{"compound": "As2 Ge1 Ni5", "system": "(001)-oriented film, about 11 Å thick (on the ordered crystal's own axes), with Bi for the outermost As", "method": "DFT (PBEsol)", "mean distance to the nearest neighbour [Å]": 2.391, "height between the outermost atoms [Å]": 11.07, "distance from a replaced site to the nearest atom of the rest of the film [Å]": 2.675}
{"compound": "Fe2IrAl3", "space_group": "P4/mmm", "system": "(110) surface, 6.2 Å film", "method": "DFT (PBEsol)", "mean distance to the nearest neighbour [Å]": 2.476, "distance between the film's outermost nuclei [Å]": 4.377, "shortest distance between two atoms [Å]": 2.412}
{"compound": "B2 Ga1 P2 Sb1(11-20) slab", "space_group": "P3m1", "system": "9.0 Å film", "method": "r2SCAN meta-GGA", "mean distance to the nearest neighbour [Å]": 2.059, "distance between the film's outermost nuclei [Å]": 8.080, "shortest distance between two atoms [Å]": 1.901}
{"compound": "As2 Cr3 Fe3 Ge1(10-10) slab", "space_group": "P-62m", "system": "5.1 Å film", "method": "DFT (PBEsol)", "remark": "doubtful", "mean distance to the nearest neighbour [Å]": 2.348, "distance between the film's outermost nuclei [Å]": 3.892, "shortest distance between two atoms [Å]": 2.282}
{"compound": "Pd2 Sn1 Y1", "system": "(110)-oriented film, about 7 Å thick, with Ni for the outermost Pd", "method": "DFT (PBEsol)", "mean distance to the nearest neighbour [Å]": 2.726, "height between the outermost atoms [Å]": 4.836, "distance from a replaced site to the nearest atom of the rest of the film [Å]": 2.593}
{"compound": "K2PtCl6-type Rb2HfCl6(111) slab", "system": "17.5 Å film", "method": "HSE06 hybrid DFT", "mean distance to the nearest neighbour [Å]": 2.702, "distance between the film's outermost nuclei [Å]": 14.77, "shortest distance between two atoms [Å]": 2.439}
{"compound": "Ga1 La6 Sb2", "system": "(10-10)-oriented film, about 15 Å thick (on the ordered crystal's own axes), with Ce for the outermost La", "method": "DFT (PBEsol)", "mean distance to the nearest neighbour [Å]": 3.156, "height between the outermost atoms [Å]": 12.80, "distance from a replaced site to the nearest atom of the rest of the film [Å]": 3.125}
{"compound": "Au1 In3 Ti4(110) slab", "space_group": "P4/mmm", "system": "8.3 Å film", "method": "r2SCAN meta-GGA", "mean distance to the nearest neighbour [Å]": 2.857, "distance between the film's outermost nuclei [Å]": 6.698, "shortest distance between two atoms [Å]": 2.727}
{"compound": "Co5 Fe1(010) slab", "space_group": "Cmmm", "system": "10.5 Å film", "method": "r2SCAN meta-GGA", "mean distance to the nearest neighbour [Å]": 2.465, "distance between the film's outermost nuclei [Å]": 8.878, "shortest distance between two atoms [Å]": 2.431}
{"compound": "α-GaF3(10-10) slab", "system": "5.8 Å film", "method": "HSE06 hybrid DFT", "mean distance to the nearest neighbour [Å]": 1.778, "distance between the film's outermost nuclei [Å]": 6.692, "shortest distance between two atoms [Å]": 1.705}
{"compound": "AgCuIn2Te4", "space_group": "I-42m", "system": "(100) surface, 12.6 Å film", "method": "HSE06 hybrid DFT", "mean distance to the nearest neighbour [Å]": 2.655, "distance between the film's outermost nuclei [Å]": 13.36, "shortest distance between two atoms [Å]": 2.560}
{"compound": "Sn2Ge3SeTe4", "space_group": "R3m", "system": "(11-20) surface, 4.3 Å film", "method": "r2SCAN meta-GGA", "mean distance to the nearest neighbour [Å]": 2.753, "distance between the film's outermost nuclei [Å]": 2.154, "shortest distance between two atoms [Å]": 2.585}